DFT results

crystal; case; method; remark; result
Zn at the coincidence interface of Ru(0001) with Al-terminated α-Al2O3(0001); 1 solute per 0.76 nm², 3:1 surface unit cell match, twist angle 30°, Al2O3 strain -1.6% and -1.6%; RPBE; "the same calculation in r2SCAN missed its lab check; an idealized interface, with no sites tried inside the Al2O3; the cell's two interfaces act on each other across the thin layer"; solute-induced change in the work of separation per solute atom in the Rice-Wang model, solute on the Ru side after fracture (negative = embrittling) -0.49 eV
low quartz (silica); nearest-neighbor C_Si–V_Si pair, charge -3, spin 1/2, about C1 symmetry, nucleus: O with 2 Si at 1.60 to 1.62 Å, part of the defect, 3.67 Å from the atom with the most spin; r2SCAN on HSE06 geometries; "HSE06, which gave the structure, may spread the hole too far; in a test radical the isotropic part was over 25% off the all-electron value"; "¹⁷O isotropic hyperfine coupling constant 0.08 MHz; anisotropic part b of the ¹⁷O hyperfine interaction (A∥ = a_iso + 2b) -0.16 MHz"
gas-phase ion-pair formation e⁻ + MoCp2(OH)2 → MoCp(OH)2⁺ + Cp⁻ + e⁻; -; B2GP-PLYP-D3(BJ)//ωB97X-D3(BJ); "not checked against measurements; a ground state's spin is unsure"; thermochemical threshold at 0 K 7.08 eV
4H-SiC(0001):H (one Si–H bond per topmost Si); bis(ethylcyclopentadienyl)ruthenium adsorbed, 0.98 nm² supercell; transition-state theory on rev-vdW-DF2//r2SCAN+rVV10; "not checked against measurements; crowded by its periodic images; on the hexagonally stacked one of this polytype's two terraces"; "activation energy for molecular desorption from the Arrhenius equation at 250 °C 0.52 eV; lg(k_des/s⁻¹), molecular desorption, T = 150 °C 10.5; lg(k_des/s⁻¹), molecular desorption, T = 250 °C 11.8; lg(k_des/s⁻¹), molecular desorption, T = 350 °C 12.6; lg(k_des/s⁻¹), molecular desorption, T = 450 °C 13.1"
wurtzite AlN with 16.7% La on the cation sublattice, the La atoms filling neighboring basal planes in turn; unstrained Al40La8N48 supercell; HSE; the same calculation in r2SCAN+rVV10 missed its lab check; "high-frequency dielectric constant perpendicular to the c axis 5.21; high-frequency dielectric constant parallel to the c axis 4.93"
the reaction Zn(C2H5)2* → Zn(C2H5)* + C2H5* on Mo(110); -; rev-vdW-DF2; "the saddle has no imaginary mode on a rigid slab; it probably has a faster way to split"; "Zn–C distance in the transition state, breaking bond 2.63 angstrom; net atomic Bader charges summed over the adsorbate in the transition state -0.39 e; E_ZPE(TS) − E_ZPE(IS) -0.02 eV"
bare Cu(111) surface; "reaction Hf(NMe2)4 → C8H23HfN4* + H* (by C-H scission; Hf(NMe2)4 = tetrakis(dimethylamido)hafnium) at a full inhibitor layer of ethanol (bound by EtOH → C2H5O* + ½ H2; 4.7 per nm²), less one molecule per cell,, at a gas pressure of 10 Pa, in a 1.48 nm² simulation cell"; transition-state theory on optB88-vdW//r2SCAN+rVV10; "not checked against measurements; from a constrained structure, not a true saddle; the inhibitors move aside, over an unknown barrier; with estimated vibrations"; log10 of the rate constant from the adsorbed state in s⁻¹ at 250 °C 0.9
initially clean rutile SnO2(110) with 4.7 adsorbed HCl molecules per nm²; removal of one surface atom as H2O(g), 1.29 nm² surface cell; r2SCAN+rVV10; "not checked against measurements; an upper bound; sensitive to the slab's thickness"; E_removal (easiest site found, any ligands from the surface) 1.94 eV